We ran PBEsol on r2SCAN geometries on the recoil ejection of Al from the surface of surface obtained by adding 29.0 H atoms per nm² to bare Al(111) (kick along the outward normal to the Al atom, which has 6 Al-H and 1 Al-Al bonds to the surface and lies 1.93 Å below the highest atom, 0.83 nm² cell at 0 K) (remark: the same calculation in r2SCAN missed its lab check on differences between elements' cohesive energies) and found that its unrelaxed removal energy of neutral Al (all atoms fixed) is 7.21 eV.
When a Ti vacancy in a stack of monoclinic HfO2(010) between TiN(001) electrodes with 7.5 more O per nm² (4.4 Å inside the electrode from interface 1, at a site bonded to 6 N, 9.4×10¹³ per cm²) is calculated with LAK (remark: one site in one model; only its sign was checked against measurements), the electron Schottky barrier shift (positive if the effective work function rises) is 0.03 eV.
We ran RPBE//rev-vdW-DF2 on MoP(PF3)2 adsorbed on Mo/N-terminated β-Mo2N(001) (remark: the same calculation in rev-vdW-DF2 missed its lab check) and found that its formation energy (reference phases: Mo(s), HF(g), PH₃(g), H₂(g)) is -4.10 eV.
When titanium diffusing by the vacancy mechanism in W (#223) (on the W sublattice, in a pair with one W vacancy) is calculated with PBEsol on r2SCAN geometries (remark: the same calculation in r2SCAN missed its lab check on differences between solutes), the diffusion activation energy at the equilibrium vacancy concentration is 6.63 eV and the activation energy of diffusion at a fixed vacancy concentration is 2.88 eV.
When GaMe3 adsorbed on GaN(10-10), with one F on each top Ga and one H on each top N (coverage 1.01 per nm², intact) is calculated with r2SCAN+rVV10 (remark: not checked against measurements; at best metastable, as a reacted form is lower in r2SCAN+rVV10), the adsorption energy E_ads (negative = exothermic) is -0.87 eV.
We ran PBEsol on HSE06 geometries on a pair made of a hafnium-on-aluminum substitution and a carbon-on-nitrogen substitution in wurtzite AlN (#186) (charge -1, spin 1/2, about Cs symmetry, nucleus: Al with 4 N at 1.85 to 1.90 Å, 5.32 Å from the atom with the most spin, mean of 2 alike) and found that its spin-up minus spin-down electron count in the atom's Voronoi cell is 0.008 electrons.
We ran DLPNO-CCSD(T)/CBS//B3LYP-D4 plus ωB97M-V/SMD solvation on the rupture of the Si–F bond on acid (H₃O⁺) hydrolysis of Si(OH)₃-F in water (no added explicit water, 1 mol L⁻¹ etchant, associative reaction path) (remark: this method missed its lab check; the change with temperature is unreliable; with so few waters the barrier may be far off) and found that its log10 of the pseudo-first-order Eyring rate constant per bond in s⁻¹ at 80 °C and 1 mol/L etchant is -10.9 and its log10 of the pseudo-first-order Eyring rate constant per bond in s⁻¹ at 160 °C and 1 mol/L etchant is -7.7.
When wurtzite AlN with Ca on 2.08% of the cation sites and O on 2.08% of the anion sites (stress-free, one quasi-random Al47CaN47O cell, uniform polarization reversal through the layered hexagonal structure) is calculated with DFT (PBEsol) (remark: the same calculation in r2SCAN+rVV10 missed its lab check; real films switch at far lower fields), the intrinsic coercive field for forward switching, from the steepest slope of the energy path is 26.5 MV/cm and the Ec,int from the path's maximum slope, backward direction is 26.6 MV/cm.
We ran r2SCAN+rVV10//rev-vdW-DF2 on adsorbed AlH(CH₃)₂ on NiAl(110) (mixed Al/Ni termination, CH₂CHCH₂ precoverage 3.2 nm⁻²) (0.94 nm² of surface per periodic cell) (remark: the same calculation in rev-vdW-DF2 missed its lab check on clean surfaces) and found that its E_ads (negative if bound) is -2.08 eV and its coverage-induced change in adsorption energy from the clean surface (positive if weaker) is 0.00 eV.
We ran r2SCAN on r2SCAN+rVV10 geometries on the reaction Si-O + HCl → Si-Cl + H-O of one molecule with one Si-O bond in SiO₂ in a low-density amorphous state (one scissile bond of 1.62 Å selected for a low-lying transition state, with 4 O around the target Si and 2 Si around the leaving O, whose other bond is at 123° to it) (remark: the same calculation in r2SCAN+rVV10 missed its lab check on reaction energies; the glass is a bond-switching model; the attacked bond doesn't fully break) and found that its ΔE_rxn (vs. free molecule + empty glass, negative = favourable) is 0.67 eV.
We ran PBEsol ΔSCF on HSE06 geometries on a Ga atom (bonded to 4 O at 1.82 to 1.92 Å; 3.4 Å from the defect's centre; 4.1 Å into the amorphous InGaZnO4 from the interface) at an O vacancy (charge +2; 2.4 Å into the amorphous InGaZnO4 from the interface) in a stack of all-amorphous HfO₂-on-InGaZnO₄ stack (remark: atoms' shifts narrowly missed their lab check; one small model of the interface; includes a wider rearrangement of the stack; atoms move off their sites) and found that its Ga 2p core-level shift relative to the same atom in the defect-free structure is 0.48 eV, its Ga 2p binding-energy shift excluding final-state screening, vs. the same atom with no defect is 0.48 eV and its final-state contribution to the Ga 2p core-level shift relative to the same atom without the defect is 0.00 eV.
We ran LDA on r2SCAN+rVV10 geometries on a substrate-free film of 7 cation layers cut parallel to (0001) from a wurtzite-type GaN crystal (P63mc) (2×2 supercell, 3 × (OH⁻ on the +P face, H⁺ on the −P face), 1 Y_Ga per 35 Å² cell in the outermost −P cation layer) (remark: not checked against measurements; sensitive to the arrangement of H) and found that its vacuum-level step change ΔΔE_vac (doped minus undoped, positive minus negative side of the polarisation) is -0.34 eV.
We ran r2SCAN+rVV10 on rev-vdW-DF2 geometries on an ordered monolayer of the carboxylic acid C19H38O2 (R-COOH → RCOO* + ½ H2, R = octadecyl) on pristine (0001) facet of Re (molecules packed at 3.81 per nm², 1 to a cell) (remark: this kind of calculation missed its lab check; such changes were mostly too negative) and found that its work-function modification Δϕ due to the coating is -1.83 eV.
When O_i in a-In-Ga-Zn-O (In:Ga:Zn = 1:4:1) is calculated with HISS (remark: a learned potential made the glass; not checked against measurements; it may sooner change its charge at most sites; a lower hop is often missed), the standard deviation over sites of the lowest single-hop barrier (charge 0, the O-O bond passes to another pair of O) is 0.30 eV.
We ran r2SCAN+rVV10 on the reaction In-O + H2S → In-SH + H-O of one molecule with one In-O bond in a-InGaZnO₄ (after reaction at a representative 2.13 Å In–O bond, attacked In with 6 O neighbours, leaving O with 1 Ga and 2 In at 98°, 136° to the bond) (remark: a learned potential made the glass; other bonds change too; the molecule falls apart with no barrier) and found that its Bader charge on the attacked In atom is 1.83 e, its net Bader charge on the departing O is -1.30 e, its Bader charge of the sulfur from the molecule is -0.49 e and its Bader charge of the transferred hydrogen is 0.61 e.
We ran HSE06+rVV10 on r2SCAN+rVV10 geometries on single Zr atom on free-standing ML 1H-WS₂ with a pair of nearest-neighbour vacant S columns (remark: the same calculation in r2SCAN+rVV10 missed its lab check) and found that its saddle-point energy for permeation relative to the free atom is -3.48 eV and its transition-state energy for passing through the sheet, relative to an adatom on the pristine sheet is -1.14 eV.